With r²SCAN, we obtain for the neutral scandium self-interstitial in hexagonal Pt2ScZn in P6_3/mmc (32 atoms per supercell) a DOS near EF (about ±0.4 eV) of 0.381 states/eV per atom.
Calculations on Ga substituting for Al (site 1 of 3) in Y2Au3Al4Sn in C222 (1 in 12) with HISS yield a DOS near EF (about ±0.4 eV) of 0.242 states/eV per atom.
With GGA-PBEsol, we obtain for a neutral missing zirconium atom (site 4 of 4) in monoclinic Hf2N7TiZr4 in Cm (42 atoms per supercell) a DOS near EF (about ±0.4 eV) of 0.313 states/eV per atom.
With HSE12, we obtain for molybdenum-site lead (site 2 of 4) in tetragonal Mo5W3 in P4mm (substituted fraction x = 1/20) a DOS near EF (about ±0.4 eV) of 0.330 states/eV per atom.
With r2SCAN+D3(BJ), we obtain for trigonal AlPd4ZnZr2 in P-3m1 a DOS near EF (about ±0.4 eV) of 0.544 states/eV per atom.
With r²SCAN, we obtain for a neutral Ag-on-Si antisite (site 1 of 3) in La2Ni3AgSi4 in P-4m2 (30-atom cell) a DOS near EF (about ±0.4 eV) of 0.546 states/eV per atom.
With v2-sregTM, we obtain for indium-site rhenium (3-fold site) in rhombohedral In3Se4 in R-3m (substituted fraction x = 1/12) a DOS near EF (about ±0.4 eV) of 0.252 states/eV per atom, a DOS spin polarization near EF of -21.82 %, a total spin magnetic moment of the cell of 1.627 μB and a maximum atom-resolved spin moment of 1.402 μB.
Calculations on nickel-site lead in tetragonal HfNi2Si2 in I4/mmm (25% Pb doping) with r²SCAN yield a DOS near EF (about ±0.4 eV) of 0.332 states/eV per atom.
With MS2, we obtain for tetragonal AgBF5 in P4/n a DOS near EF (about ±0.4 eV) of 0.093 states/eV per atom.
With LDA, we obtain for La4Pt in I4/m a DOS near EF (about ±0.4 eV) of 1.404 states/eV per atom.
With r2SCAN+SOC, we obtain for Ge substituting for Al (12-fold site) in TiPtAl5 in P4/mmm (1 in 20) a DOS near EF (about ±0.4 eV) of 0.453 states/eV per atom.
With LDA, we obtain for niobium-site lanthanum in delta′-niobium mononitride (substituted fraction x = 1/18) a DOS near EF (about ±0.4 eV) of 0.276 states/eV per atom.
Calculations on a neutral missing silver atom in cubic AgPd7 in Fm-3m (32 atoms per supercell) with mBEEF yield a DOS near EF (about ±0.4 eV) of 1.320 states/eV per atom.
Calculations on copper-site tin in infinite-layer CuO2Sr in P4/mmm (substituted fraction x = 1/8) with r²SCAN yield a DOS near EF (about ±0.4 eV) of 0.121 states/eV per atom.
Calculations on Ga substituting for Sn (next to 2 Si and 2 Sn) in Sn2GeSi11 in P1 (1 in 4) with GGA-PBEsol yield a DOS near EF (about ±0.4 eV) of 0.065 states/eV per atom.
Calculations on a neutral silicon-on-tellurium antisite defect (site 2 of 2) in monoclinic S2SiTe3Y6 in C2/m (36 atoms per supercell) with HSE yield a DOS near EF (about ±0.4 eV) of 0.308 states/eV per atom.